Simulation summary

r²SCAN predicts that a neutral O vacancy defect (Vac(O)) in lead ruthenium oxide (Pb₅Ru₈O₂₆) [#166] (at the O-rich extreme) has a formation energy of 0.9 eV.
r²SCAN predicts that ReFeIr2 [P4/mmm] has a heat of formation of -0.2 eV/atom.
r²SCAN+rVV10 predicts that Cd₂GeSiAs₄ [#82] has a shear modulus G of 32 GPa and a Young modulus of 84 GPa.
r²SCAN predicts that AlSi₂₃C₂₃N [#8] has a theoretical VBM–CBM gap of 2.1 eV.